Computed values

Compound & System & Method & Remark & Result \\
\hline
aqueous cleavage of the Si-Si bond of SiH3-SiH3 (a cluster model of silicon) by F⁻ & 3 additional explicit water molecules, 1 M etchant, associative mechanism & ωB97M-V/C-PCM//B3LYP-D4 & this method missed its lab check & largest free energy barrier at 25 °C measured from the reactants or any preceding minimum 81.3 kJ/mol; lg(k/s⁻¹) per bond from Eyring theory at 25 °C and c(etchant) = 1 mol/L -1.4 \\
Si(CH$_3$)$_3$–CH$_3$ + OH⁻(aq) (Si–C cleavage, low-k SiCOH cluster model) & 1 M etchant, +3 explicit H2O, direct reaction, no adduct formed & DLPNO-CCSD(T)/CBS//B3LYP-D4 plus ωB97M-V/SMD solvation & this method missed its lab check; B3LYP-D4 and ωB97M-V disagree, so the saddle may be misplaced & largest free energy barrier at 25 °C measured from the reactants or any preceding minimum 176.3 kJ/mol; lg(k/s⁻¹) per bond from Eyring theory at 25 °C and c(etchant) = 1 mol/L -18.1 \\
H$_2$SO$_4$-facilitated water attack on cluster-modeled SiO$_2$ (Si(OH)$_2$F-OSi(OH)$_3$) with Si-O bond rupture in an aqueous medium & 3 additional explicit water molecules, 1 M preassociated etchant, associative pathway & ωB97M-V/C-PCM//B3LYP-D4 & this method missed its lab check & largest free energy barrier at 25 °C measured from the reactants or any preceding minimum 65.9 kJ/mol; log10(k$_{Eyring}$/s⁻¹) per bond at 25 °C with 1 mol/L pre-associated etchant 1.3 \\
aqueous oxidation of the Si-Si bond of Si(OSiH3)2(SiH3)-SiH3 (a cluster model of silicon under its native oxide) by peracetic acid & with 3 extra water molecules treated explicitly, 1 mol L⁻¹ etchant, oxidation via a multistep mechanism & ωB97M-V/C-PCM//B3LYP-D4 & this method missed its lab check & largest free energy barrier at 25 °C measured from the reactants or any preceding minimum 98.9 kJ/mol; lg(k/s⁻¹) per bond from Eyring theory at 25 °C and c(etchant) = 1 mol/L -4.5 \\
F⁻ attack on a Ge(SiH$_3$)(OH)$_2$-SiH$_3$ cluster representing SiGe with Ge–Si bond rupture in aqueous medium & 1 further explicit water, etchant at 1 mol/L, associative path & ωB97M-V/C-PCM//B3LYP-D4 & this method missed its lab check; with so few waters the separated reactants lie too high, so the etchant seems too reactive; ωB97M-V's barriers for Ge and SiGe are far above those from measured etch rates & largest free energy barrier at 25 °C measured from the reactants or any preceding minimum 86.2 kJ/mol; lg(k/s⁻¹) per bond from Eyring theory at 25 °C and c(etchant) = 1 mol/L -2.3 \\
Si–O bond cleavage in Si(OSiH$_3$)$_2$(OH)-OSiH$_3$ (a cluster model of SiO$_2$) by H$_3$PO$_4$ in aqueous solution & with 3 extra explicit water molecules and 1 M etchant, via an associative route other than the lowest route identified & ωB97M-V/SMD//B3LYP-D4 & this method missed its lab check & largest free energy barrier at 25 °C measured from the reactants or any preceding minimum 82.9 kJ/mol \\
reaction in water in which H$_2$O$_2$, acting with the H$_3$O⁺ cation, oxidizes the Si–Ge bond of SiH$_2$(GeH$_3$)-GeH$_3$ (a molecular model of SiGe) & 3 extra explicit H2O, preassociated etchant at 1 mol/L, concerted oxidation & r²SCAN-D4/SMD//B3LYP-D4 & this method missed its lab check; ωB97M-V's barriers for Ge and SiGe are far above those from measured etch rates & largest free energy barrier at 25 °C measured from the reactants or any preceding minimum 96.8 kJ/mol; log10(k$_{Eyring}$/s⁻¹) per bond at 25 °C with 1 mol/L pre-associated etchant -4.2 \\
the aqueous cleavage of the Si-Cl bond of Si(OSiH3)3-Cl (a cluster model of SiO2 with leftover Cl) by acid hydrolysis with H3O⁺ & 3 further explicit waters, etchant at 1 mol/L, associative path & r²SCAN-D4/SMD//B3LYP-D4 & this method missed its lab check; probably too high, as the hydronium must stay beside the bond & largest free energy barrier at 25 °C measured from the reactants or any preceding minimum 79.0 kJ/mol; lg(k/s⁻¹) per bond from Eyring theory at 25 °C and c(etchant) = 1 mol/L -1.1 \\
aqueous-phase hydrolysis of the Si-O linkage by water in the Si(OH)$_3$-OSiH$_3$ cluster representing SiO$_2$ & 2 additional explicit water molecules, pure water, associative pathway, not the lowest one found & ωB97M-V/C-PCM//B3LYP-D4 & this method missed its lab check & largest free energy barrier at 25 °C measured from the reactants or any preceding minimum 106.1 kJ/mol \\
Ga–N bond cleavage in Ga(OH)$_2$(H$_2$O)-NHGa(OH)$_2$(H$_2$O) (a cluster model of GaN) by HBr in aqueous solution & 3 additional explicit water molecules, 1 M preassociated etchant, incoming ligand binds to the metal first & r²SCAN-D4/SMD//B3LYP-D4 & this method missed its lab check; the metal has fewer neighbors than in many solids, so may react far more easily than its film; the metal may hold too few waters; ωB97M-V's barriers on metals are below measured ones; forms with a further bridge, which can be much lower, were left out & largest free energy barrier at 25 °C measured from the reactants or any preceding minimum 57.2 kJ/mol; log10(k$_{Eyring}$/s⁻¹) per bond at 25 °C with 1 mol/L pre-associated etchant 2.8 \\
the aqueous cleavage of the Si-N bond of SiF3-NHSiH3 (a cluster model of silicon nitride) by NH3 & 3 further explicit waters, etchant at 1 mol/L, associative path & ωB97M-V/SMD//B3LYP-D4 & this method missed its lab check; ωB97M-V's Si-N barriers are far below those from measured etch rates & largest free energy barrier at 25 °C measured from the reactants or any preceding minimum 48.9 kJ/mol; lg(k/s⁻¹) per bond from Eyring theory at 25 °C and c(etchant) = 1 mol/L 4.2 \\
aqueous-phase reaction of HF$_2$⁻ with the hydrogen-terminated Si10 cage that cleaves the SiF$_2$-Si bond at an edge site representing the (100) surface & 3 additional explicit water molecules, 1 M etchant, associative mechanism & ωB97M-V/SMD//B3LYP-D4 & this method missed its lab check; rough, as its top isn't a saddle & largest free energy barrier at 25 °C measured from the reactants or any preceding minimum 39.7 kJ/mol; lg(k/s⁻¹) per bond from Eyring theory at 25 °C and c(etchant) = 1 mol/L 5.8; base-10 logarithm of the second-order rate constant per bond in L/(mol·s) from the Eyring equation at 25 °C and infinite dilution 6.5 \\
Si–N bond rupture upon HF attack on the silicon nitride model compound Si(NH$_2$)$_3$-N(SiH$_3$)$_2$ in aqueous media & 3 additional explicit water molecules, 1 M etchant, associative mechanism & LC-ωPBE-D3(BJ)/SMD//B3LYP-D4 & this method missed its lab check; probably overstates the barrier, as another protonated group would leave first; ωB97M-V's Si-N barriers are far below those from measured etch rates & activation free energy at 25 °C (largest rise from the reactants or any earlier minimum, on or off the pathway) 75.3 kJ/mol; lg(k/s⁻¹) per bond from Eyring theory at 25 °C and c(etchant) = 1 mol/L -0.4 \\
the aqueous cleavage of the Si-H bond of Si(OH)2F-H by HF & 3 further explicit waters, etchant at 1 mol/L, an alternative to the lowest path found, associative path & LC-ωPBE-D3(BJ)/SMD//B3LYP-D4 & this method missed its lab check & largest free energy barrier at 25 °C measured from the reactants or any preceding minimum 76.2 kJ/mol \\
rupture of the silicon–oxygen bond of the low-k organosilicate model compound Si(CH$_3$)$_3$-OSiH$_3$ by NH$_3$ in an aqueous medium & 3 additional explicit water molecules, 1 M etchant, associative mechanism & ωB97M-V/SMD//B3LYP-D4 & this method missed its lab check & largest free energy barrier at 25 °C measured from the reactants or any preceding minimum 112.0 kJ/mol; lg(k/s⁻¹) per bond from Eyring theory at 25 °C and c(etchant) = 1 mol/L -6.8; base-10 logarithm of the second-order rate constant per bond in L/(mol·s) from the Eyring equation at 25 °C and infinite dilution -6.8 \\
aqueous Si-N acid hydrolysis of Si(NH$_2$)$_2$(OH)-NHSiH$_3$ (SiN cluster model) with H$_3$O⁺ & with 3 extra explicit water molecules and 1 M etchant, via an associative route other than the lowest route identified & r²SCAN-D4/SMD//B3LYP-D4 & this method missed its lab check; ωB97M-V's Si-N barriers are far below those from measured etch rates & largest free energy barrier at 25 °C measured from the reactants or any preceding minimum 61.3 kJ/mol \\
the aqueous cleavage of the Si-N bond of Si(NH2)2(OH)-NHSiH3 (a cluster model of silicon nitride) by OH⁻ & 3 further explicit waters, etchant at 1 mol/L, an alternative to the lowest path found, associative path & ωB97M-V/SMD//B3LYP-D4 & this method missed its lab check; ωB97M-V's Si-N barriers are far below those from measured etch rates & largest free energy barrier at 25 °C measured from the reactants or any preceding minimum 63.7 kJ/mol \\
the aqueous cleavage of the Si-N bond of Si(NH2)3-NHSi(NH2)3 (a cluster model of silicon nitride) by HF with H3O⁺ & 3 further explicit waters, etchant at 1 mol/L, its parts already together, associative path & r²SCAN-D4/SMD//B3LYP-D4 & this method missed its lab check; probably overstates the barrier, as another protonated group would leave first; ωB97M-V's Si-N barriers are far below those from measured etch rates & largest free energy barrier at 25 °C measured from the reactants or any preceding minimum 53.8 kJ/mol; log10(k$_{Eyring}$/s⁻¹) per bond at 25 °C with 1 mol/L pre-associated etchant 3.4 \\
Si–O bond cleavage in SiH$_3$-OH by F⁻ in aqueous solution & 3 additional explicit water molecules, 1 M etchant, associative mechanism & PBE0-D3(BJ)/SMD//B3LYP-D4 & this method missed its lab check; rough, as its top isn't a saddle & largest free energy barrier at 25 °C measured from the reactants or any preceding minimum 80.8 kJ/mol; lg(k/s⁻¹) per bond from Eyring theory at 25 °C and c(etchant) = 1 mol/L -1.4 \\
aqueous cleavage of the Ge-H bond of GeH(GeH3)2-H (a cluster model of germanium) by OH⁻ with N(CH3)4⁺ & microsolvated by 3 additional H2O, c(preassociated etchant) = 1 mol/L, direct path without an adduct & ωB97M-V/C-PCM//B3LYP-D4 & this method missed its lab check; rough, as its top isn't a saddle; ωB97M-V's barriers for Ge and SiGe are far above those from measured etch rates & largest free energy barrier at 25 °C measured from the reactants or any preceding minimum 125.0 kJ/mol; log10(k$_{Eyring}$/s⁻¹) per bond at 25 °C with 1 mol/L pre-associated etchant -9.1 \\
aqueous cleavage of the Si-Si bond of SiH(OH)-SiH2 in the ring SiH(OH)(SiH2)4 (a cluster model of amorphous silicon) by HF & 3 additional explicit water molecules, 1 M etchant, associative mechanism & PBE0-D3(BJ)/SMD//B3LYP-D4 & this method missed its lab check & largest free energy barrier at 25 °C measured from the reactants or any preceding minimum 73.2 kJ/mol; lg(k/s⁻¹) per bond from Eyring theory at 25 °C and c(etchant) = 1 mol/L 0.0 \\
H$_3$O⁺-assisted cleavage of the Ga–N bond by HF in water for the Ga(OH)$_2$(H$_2$O)-NHGa(OH)$_2$(H$_2$O) cluster model of GaN & 3 additional explicit water molecules, 1 M preassociated etchant, incoming ligand binds to the metal first & r²SCAN-D4/SMD//B3LYP-D4 & this method missed its lab check; the metal has fewer neighbors than in many solids, so may react far more easily than its film; the metal may hold too few waters; ωB97M-V's barriers on metals are below measured ones; forms with a further bridge, which can be much lower, were left out & largest free energy barrier at 25 °C measured from the reactants or any preceding minimum 77.5 kJ/mol; log10(k$_{Eyring}$/s⁻¹) per bond at 25 °C with 1 mol/L pre-associated etchant -0.8 \\
Ga-N bond-breaking step in wet etching by aqueous OH⁻ (with GaN in alkali modeled as the [Ga(OH)$_3$-NH$_2$]⁻ cluster) & hydrolysis reaction, 3 additional explicit waters, etchant concentration 1 mol/L & ωB97M-V/SMD//B3LYP-D4 & this method missed its lab check; continuum solvation is poor at so high a charge; the metal has fewer neighbors than in many solids, so may react far more easily than its film; the metal may hold too few waters; ωB97M-V's barriers on metals are below measured ones & largest free energy barrier at 25 °C measured from the reactants or any preceding minimum 14.2 kJ/mol; lg(k/s⁻¹) per bond from Eyring theory at 25 °C and c(etchant) = 1 mol/L 10.3 \\
aqueous-phase Ti–N bond scission by F⁻ in the model cluster Ti(OH)$_3$-NHTi(OH)$_3$ for the oxidised surface of titanium nitride & 3 added explicit waters, c(etchant) = 1 mol/L, via initial addition of the new group to the metal & LC-ωPBE-D3(BJ)/SMD//B3LYP-D4 & this method missed its lab check; the metal has fewer neighbors than in many solids, so may react far more easily than its film; the metal may hold too few waters; ωB97M-V's barriers on metals are below measured ones; forms with a further bridge, which can be much lower, were left out & largest free energy barrier at 25 °C measured from the reactants or any preceding minimum 24.9 kJ/mol; lg(k/s⁻¹) per bond from Eyring theory at 25 °C and c(etchant) = 1 mol/L 8.4 \\
the aqueous cleavage of the Sc-O bond of Sc(OH)2(H2O)-OSc(OH)2(H2O) (a cluster model of Sc2O3) by HF2⁻ & 3 further explicit waters, etchant at 1 mol/L, an alternative to the lowest path found, a path on which the metal first binds the new group & LC-ωPBE-D3(BJ)/SMD//B3LYP-D4 & this method missed its lab check; the metal has fewer neighbors than in many solids, so may react far more easily than its film; the metal may hold too few waters; ωB97M-V's barriers on metals are below measured ones; forms with a further bridge, which can be much lower, were left out & largest free energy barrier at 25 °C measured from the reactants or any preceding minimum 51.8 kJ/mol \\
aqueous cleavage of the Si-Si bond of SiH3-SiH3 (a cluster model of silicon) by water (helped by F⁻) & 1 M etchant, +3 explicit H2O, direct reaction, no adduct formed & ωB97M-V/SMD//B3LYP-D4 & this method missed its lab check; rough, as its top isn't a saddle & largest free energy barrier at 25 °C measured from the reactants or any preceding minimum 102.3 kJ/mol; lg(k/s⁻¹) per bond from Eyring theory at 25 °C and c(etchant) = 1 mol/L -5.1; base-10 logarithm of the second-order rate constant per bond in L/(mol·s) from the Eyring equation at 25 °C and infinite dilution -5.1 \\
aqueous Si-Si bond oxidation reaction Si(SiH$_3$)$_2$(OH)-SiH$_3$ + HOCl (cluster model of silicon) & 3 additional explicit water molecules, 1 M etchant, stepwise oxidation, alternative to the lowest pathway found & PBE0-D3(BJ)/SMD//B3LYP-D4 & this method missed its lab check & largest free energy barrier at 25 °C measured from the reactants or any preceding minimum 79.1 kJ/mol \\
aqueous-phase Ge–H scission of GeH$_3$-H by the OH⁻ ion & with 3 extra explicit water molecules and 1 M etchant, via a direct route with no adduct, other than the lowest route identified & r²SCAN-D4/SMD//B3LYP-D4 & this method missed its lab check; ωB97M-V's barriers for Ge and SiGe are far above those from measured etch rates & largest free energy barrier at 25 °C measured from the reactants or any preceding minimum 121.1 kJ/mol \\
aqueous reaction of the HF$_2$⁻ ion with ZrF$_3$-NHZr(OH)$_3$ (a model cluster for the oxidised surface of zirconium nitride) that breaks the Zr–N bond & extra explicit H2O: 3, etchant: 1 mol/L, path: alternative to lowest found, mechanism: metal binds incoming group first & ωB97M-V/SMD//B3LYP-D4 & this method missed its lab check; the metal has fewer neighbors than in many solids, so may react far more easily than its film; the metal may hold too few waters; ωB97M-V's barriers on metals are below measured ones; forms with a further bridge, which can be much lower, were left out & largest free energy barrier at 25 °C measured from the reactants or any preceding minimum 97.0 kJ/mol \\
Ge-H oxidation of GeH$_2$(GeH$_3$)-H (Ge cluster model) by CH3COOOH(aq) & one-step oxidation pathway at c$_{etchant}$ = 1 M, model with 3 additional explicit H₂O & PBE0-D3(BJ)/SMD//B3LYP-D4 & this method missed its lab check; B3LYP-D4 and ωB97M-V disagree, so the saddle may be misplaced; ωB97M-V's barriers for Ge and SiGe are far above those from measured etch rates & largest free energy barrier at 25 °C measured from the reactants or any preceding minimum 100.4 kJ/mol; lg(k/s⁻¹) per bond from Eyring theory at 25 °C and c(etchant) = 1 mol/L -4.8 \\
H$_2$SO$_5$-induced Si–C bond oxidation in aqueous medium for a cluster mimicking low-k SiOC:H (Si(OSiH$_3$)$_3$-CH$_3$) & 3 extra explicit H2O, preassociated etchant at 1 mol/L, multistep oxidation & LC-ωPBE-D3(BJ)/SMD//B3LYP-D4 & this method missed its lab check & largest free energy barrier at 25 °C measured from the reactants or any preceding minimum 191.6 kJ/mol; log10(k$_{Eyring}$/s⁻¹) per bond at 25 °C with 1 mol/L pre-associated etchant -20.8 \\
the aqueous cleavage of the B-N bond of B(OH)2-NHSiH3 (a cluster model of SiBN) by HF2⁻ & 3 further explicit waters, etchant at 1 mol/L, associative path & r²SCAN-D4/SMD//B3LYP-D4 & this method missed its lab check & largest free energy barrier at 25 °C measured from the reactants or any preceding minimum 61.7 kJ/mol; lg(k/s⁻¹) per bond from Eyring theory at 25 °C and c(etchant) = 1 mol/L 2.0 \\